Computed values

According to r²SCAN+rVV10 with PBEsol's Born charges and ε∞, Sr5Ti4O13 in the Ruddlesden-Popper structure ((001) film at +2% biaxial strain, space group Cmc21, the ideal Ruddlesden-Popper cell's axes a ≤ b, single domain at 0 K and fixed strain) (remark: this method missed its lab check; the cell is polar, so this may be a frozen ferroelectric's response) has a smallest principal component of the static permittivity tensor of 34.6, a second-largest principal static dielectric constant of 61.1 and a largest principal component of the total (electronic + ionic) static dielectric tensor of 109. According to rev-vdW-DF2, NHNH(a) → 2 NH(a) over the Hf/N-terminated HfN(100) facet (remark: not checked against measurements; the program warned about an electronic state) has a ΔE_rxn (species adsorbed separately) of -0.41 eV. According to ωB97M-V//ωB97X-D3(BJ), gaseous W(CO)5(NCMe)⁻ (in loosely held pieces, anion of: (acetonitrile)pentacarbonyltungsten) has a spin multiplicity of the ground state of 2. At the LAK on r²SCAN geometries level, an O atom (bonded to 1 In, 1 Ga and 2 Zn; 2.96 Å from the defect) at an O vacancy holding one H (charge +1; as H on metal; the missing O was bonded to 3 In and 1 Zn; nearest metals Zn at 1.8 Å, In at 2.2 Å, In at 2.3 Å, In at 2.5 Å and Zn at 3.0 Å) in a-InGaZnO4 (remark: such values missed their lab check; a learned potential made the glass) shows a ¹⁷O NMR quadrupolar coupling parameter C_Q of 3.78 MHz.